Task: estimate the MACE-MPA-0 (machine-learned potential) result for an Al3Ni(111) slab [#221] (8.9-Å-thick slab).
Answer: surface energy 0.68 J/m^2

Task: estimate the r2SCAN meta-GGA result for the point defect W_Ti in Al2CoPt2Ti [#38] (1-in-6 replacement) (remark: doubtful: it includes the strain energy of another functional's geometry).
Answer: substitutional energy 2.30 eV

Q: What does r2SCAN meta-GGA give for a two-dimensional structure of MoSSe [#186] (2-layer stack) (remark: doubtful)?
A: The E_vac − E_CBM is 3.70 eV.

Task: estimate the DFT (PBEsol) result for O4TiZr [#31].
Answer: atomic volume 18.8 Å^3/atom

Task: estimate the DFT (PBEsol) result for the point defect Ga_Si (next to 4 Sn) in GeSi5Sn2 [#160] (x_Ga = 5%).
Answer: cell parameter a 4.043 Å, lattice parameter c 40.20 Å, ⟨d⟩ from the doped site to its 4 NNs 2.556 Å and lattice volume change on a per-atom basis 0.081 %

Task: estimate the r2SCAN meta-GGA result for the point defect Vac_Au[0] in C1b AuMnSn (24-atom supercell, elemental reference states).
Answer: E_f 1.85 eV

Task: estimate the r2SCAN+rVV10 result for the (11-20) surface of TaPbSe2 [P-6m2] (5.1 Å film).
Answer: electronic DOS in a window of about ±0.2 eV centered on the Fermi energy 0.477 states/eV per atom

Task: estimate the DFT (PBE) result for the point defect Vac_Mn[0] in FeMnNi [#107] (supercell of 54 atoms) (remark: doubtful).
Answer: net spin magnetisation per cell 1.37 μ_B

Q: What does DFT (PBE) give for a neutral C vacancy in SiC [I-4m2] (under +1% of biaxial strain in the (001) plane, 32-atom cell)?
A: The net spin magnetisation per cell is 1.938 μ_B and the largest local magnetic moment (spin contribution) is 0.067 μ_B.

Q: What does HSE06@PBE give for an Al3AsIn2P4(100) slab [#44] (4.0-Å-thick slab)?
A: The calculated lowest direct band-gap energy E_dir is 2.745 eV.

Q: What does SevenNet-l3i5 (machine-learned potential) give for Pt3Te5Se [R3] (remark: doubtful: it includes the strain energy of another functional's geometry)?
A: The ΔH_f is -0.39 eV atom⁻¹.

Q: What does HSE06 hybrid DFT give for a GeSi3Sn2(11-20) slab [#156] (6.3 Å film with H-terminated surfaces)?
A: The E_vac − E_CBM is 3.08 eV.